{"formula": "the aqueous cleavage of the Si-O bond of Si(OH)2-O in the ring Si(OH)2O(SiH2O)3 (a cluster model of SiO2) by two HF", "case": "3 further explicit waters, etchant at 1 mol/L, its parts already together, associative path", "xc": "PBE0-D3(BJ)/SMD//B3LYP-D4", "remark": "this method missed its lab check", "Gibbs free energy of activation ΔG‡ at 25 °C for the greatest climb from the reactants or any previously reached minimum [kJ/mol]": 59.9, "common logarithm of the transition-state theory (TST) rate per bond per second with 1 molar pre-associated etchant at 25 °C": 2.3}
{"formula": "aqueous cleavage of the Si-H bond of SiH(CH3)2-H (a cluster model of hydrogen-rich SiC or SiCO) by HF", "case": "with 3 extra water molecules treated explicitly, 1 mol L⁻¹ etchant, direct pathway involving no adduct", "xc": "ωB97M-V/C-PCM//B3LYP-D4", "remark": "this method missed its lab check", "Gibbs free energy of activation ΔG‡ at 25 °C for the greatest climb from the reactants or any previously reached minimum [kJ/mol]": 116.2, "log₁₀(k_TST/s⁻¹) per bond (25 °C, [etchant] = 1 M)": -7.6}
{"formula": "the aqueous oxidation of the Si-Si bond of SiH3-SiH3 (a cluster model of silicon) by HO2⁻", "case": "no further explicit waters, etchant at 1 mol/L, multistep oxidation", "xc": "r²SCAN-D4/SMD//B3LYP-D4", "remark": "this method missed its lab check; with so few waters the barrier may be far off", "Gibbs free energy of activation ΔG‡ at 25 °C for the greatest climb from the reactants or any previously reached minimum [kJ/mol]": 34.3, "log₁₀(k_TST/s⁻¹) per bond (25 °C, [etchant] = 1 M)": 6.8}
{"formula": "Si-N cleavage reaction in silicon nitride wet etching by aqueous HF2⁻ (model cluster Si(NH2)2(OH)-NHSiH3)", "case": "no extra explicit H2O, [etchant] = 1 M, associative mechanism", "xc": "ωB97M-V/C-PCM//B3LYP-D4", "remark": "this method missed its lab check; probably overstates the barrier, as another protonated group would leave first; with so few waters the barrier may be far off; ωB97M-V's Si-N barriers are far below those from measured etch rates", "Gibbs free energy of activation ΔG‡ at 25 °C for the greatest climb from the reactants or any previously reached minimum [kJ/mol]": 66.4, "log₁₀(k_TST/s⁻¹) per bond (25 °C, [etchant] = 1 M)": 1.2}
{"formula": "aqueous cleavage of the Si-O bond of Si(OH)2F-OH by HF2⁻ with NH4⁺", "case": "associative reaction path, 1 M etchant as a preformed complex, 3 added explicit waters", "xc": "LC-ωPBE-D3(BJ)/SMD//B3LYP-D4", "remark": "this method missed its lab check", "Gibbs free energy of activation ΔG‡ at 25 °C for the greatest climb from the reactants or any previously reached minimum [kJ/mol]": 35.1, "common logarithm of the transition-state theory (TST) rate per bond per second with 1 molar pre-associated etchant at 25 °C": 6.6}
{"formula": "the aqueous oxidation of the Ge-Ge bond of Ge(GeH3)2(OH)-GeH3 (a cluster model of germanium) by ClO⁻", "case": "3 further explicit waters, etchant at 1 mol/L, an alternative to the lowest path found, multistep oxidation", "xc": "ωB97M-V/SMD//B3LYP-D4", "remark": "this method missed its lab check; rough, as a constrained structure stands in for a saddle; only the oxidant's O transfer was searched, and its Cl transfer may be much faster; ωB97M-V's barriers for Ge and SiGe are far above those from measured etch rates", "Gibbs free energy of activation ΔG‡ at 25 °C for the greatest climb from the reactants or any previously reached minimum [kJ/mol]": 96.5}
{"formula": "cleavage of the Si–N bond in the silicon nitride model cluster Si(NH2)(OH)2-NH2 by aqueous HF2⁻ in the presence of NH4⁺", "case": "3 additional explicit water molecules, 1 M preassociated etchant, alternative associative pathway, not the lowest path found", "xc": "PBE0-D3(BJ)/SMD//B3LYP-D4", "remark": "this method missed its lab check; ωB97M-V's Si-N barriers are far below those from measured etch rates", "Gibbs free energy of activation ΔG‡ at 25 °C for the greatest climb from the reactants or any previously reached minimum [kJ/mol]": 32.6}
{"formula": "aqueous cleavage of the Si-O bond of Si(CH2Cl)(CH3)2-OSiH3 (a cluster model of a silylated oxide or low-k film) by F⁻", "case": "associative pathway, 3 additional explicit waters, etchant concentration 1 mol/L", "xc": "PBE0-D3(BJ)/SMD//B3LYP-D4", "remark": "this method missed its lab check", "Gibbs free energy of activation ΔG‡ at 25 °C for the greatest climb from the reactants or any previously reached minimum [kJ/mol]": 89.4, "log₁₀(k_TST/s⁻¹) per bond (25 °C, [etchant] = 1 M)": -2.9}
{"formula": "aqueous cleavage of the Ge-Si bond of Ge(OH)-Si at a corner of a ten-atom cage cut from silicon and capped with H, as on a (111) face, with Si elsewhere (a cluster model of SiGe) by F⁻", "case": "3 additional explicit waters, etchant concentration 1 mol/L, associative mechanism, alternative to the lowest-energy path located", "xc": "PBE0-D3(BJ)/SMD//B3LYP-D4", "remark": "this method missed its lab check; ωB97M-V's barriers for Ge and SiGe are far above those from measured etch rates", "Gibbs free energy of activation ΔG‡ at 25 °C for the greatest climb from the reactants or any previously reached minimum [kJ/mol]": 149.5}
{"formula": "aqueous oxidation of the Si-Si bond of SiH-Si at a corner of a ten-atom cage cut from silicon and capped with H, as on a (111) face (a cluster model of silicon) by peracetic acid with HF", "case": "nonconcerted oxidation, 3 additional explicit H₂O, 1 M preformed etchant complex", "xc": "PBE0-D3(BJ)/SMD//B3LYP-D4", "remark": "this method missed its lab check", "Gibbs free energy of activation ΔG‡ at 25 °C for the greatest climb from the reactants or any previously reached minimum [kJ/mol]": 106.2, "common logarithm of the transition-state theory (TST) rate per bond per second with 1 molar pre-associated etchant at 25 °C": -5.8}
{"formula": "wet-etch step in which HF and H3O⁺ in water jointly break the Ga-N bond of the GaN cluster model GaCl2(H2O)-NHGa(OH)2(H2O)", "case": "microsolvated by 3 additional H2O, c(preassociated etchant) = 1 mol/L, entering ligand first adds to the metal center", "xc": "PBE0-D3(BJ)/SMD//B3LYP-D4", "remark": "this method missed its lab check; the metal has fewer neighbors than in many solids, so may react far more easily than its film; the metal may hold too few waters; ωB97M-V's barriers on metals are below measured ones; forms with a further bridge, which can be much lower, were left out", "Gibbs free energy of activation ΔG‡ at 25 °C for the greatest climb from the reactants or any previously reached minimum [kJ/mol]": 68.5, "common logarithm of the transition-state theory (TST) rate per bond per second with 1 molar pre-associated etchant at 25 °C": 0.8}
{"formula": "Si–O hydrolysis assisted by NH3(aq) in borosilicate glass modeled as the Si(OH)3–OB(OH)2 cluster", "case": "associative pathway, 3 additional explicit waters, etchant concentration 1 mol/L", "xc": "LC-ωPBE-D3(BJ)/SMD//B3LYP-D4", "remark": "this method missed its lab check", "Gibbs free energy of activation ΔG‡ at 25 °C for the greatest climb from the reactants or any previously reached minimum [kJ/mol]": 53.5, "log₁₀(k_TST/s⁻¹) per bond (25 °C, [etchant] = 1 M)": 3.4}
{"formula": "hydrolytic scission of the Si–N linkage of SiF3-N(SiH3)2, a molecular model of silicon nitride, facilitated by F⁻ in aqueous medium", "case": "3 additional explicit waters, etchant concentration 1 mol/L, associative mechanism, alternative to the lowest-energy path located", "xc": "r²SCAN-D4/SMD//B3LYP-D4", "remark": "this method missed its lab check; ωB97M-V's Si-N barriers are far below those from measured etch rates", "Gibbs free energy of activation ΔG‡ at 25 °C for the greatest climb from the reactants or any previously reached minimum [kJ/mol]": 33.8}
{"formula": "aqueous cleavage of the Si-O bond of Si(CH=CH2)(CH3)2-OSiH3 (a cluster model of a silylated oxide or low-k film) by HF2⁻", "case": "with 3 extra explicit water molecules and 1 M etchant, via a direct route with no adduct, other than the lowest route identified", "xc": "ωB97M-V/SMD//B3LYP-D4", "remark": "this method missed its lab check", "Gibbs free energy of activation ΔG‡ at 25 °C for the greatest climb from the reactants or any previously reached minimum [kJ/mol]": 79.0}
{"formula": "wet-etch step in which HF in water breaks the Si-C bond of the SiC or SiCO model cluster Si(OH)3-CH2SiH3", "case": "3 further explicit waters, etchant at 1 mol/L, a second alternative to the lowest path found, direct path with no adduct", "xc": "r²SCAN-D4/SMD//B3LYP-D4", "remark": "this method missed its lab check", "Gibbs free energy of activation ΔG‡ at 25 °C for the greatest climb from the reactants or any previously reached minimum [kJ/mol]": 151.0}
{"formula": "Ge–Si bond cleavage in GeH(SiH3)2-SiH3 (a cluster model of SiGe) by aqueous F⁻ in the presence of NH4⁺", "case": "with 3 extra waters treated explicitly, 1 mol L⁻¹ preassembled etchant, direct pathway involving no adduct", "xc": "ωB97M-V/SMD//B3LYP-D4", "remark": "this method missed its lab check; ωB97M-V's barriers for Ge and SiGe are far above those from measured etch rates", "Gibbs free energy of activation ΔG‡ at 25 °C for the greatest climb from the reactants or any previously reached minimum [kJ/mol]": 174.7, "common logarithm of the transition-state theory (TST) rate per bond per second with 1 molar pre-associated etchant at 25 °C": -17.8}